Simulation summary

r2SCAN gives the Si-Zn pair (Si_Ga–Zn_Ga) in GaP (Cs geometry, charge q = 0) a Si–P separation averaged over 4 neighbours of the defect's silicon atom (64-site supercell, single-k-point sampling) of 2.285 Å and a total magnetic moment (spin contribution) of 0 μ_B.